Calculated properties

Q: What does optB88-vdW//rev-vdW-DF2 give for Ru(acac)(CO)2 adsorbed on Ru(0001) precovered with 15.7 Si per nm² (1.59 nm² cell, acac: acetylacetonate) (remark: the same calculation in rev-vdW-DF2 missed its lab check on clean surfaces; the search may have missed a lower arrangement of the layer)?
A: The energy of formation from Ru(s), CH$_{4}$(g), H$_{2}$O(g) and H$_{2}$(g) is 5.96 eV.

Task: estimate the HISS result for N_O in a-InGaZnO$_{4}$ (cooling rate 270 K/ps) (Fermi level at E$_{c}$, reference states 1/2 N$_{2}$ and 1/2 O$_{2}$, first shell of the O site before defect formation: Ga 1.90 Å, Zn 1.98 Å, Zn 2.05 Å, In 2.19 Å) (remark: a learned potential made the glass; not checked against measurements, and a related check on crystals missed; a single hole may be bound too weakly; one site in one model).
Answer: E$_{f}$ (q = 0) 4.89 eV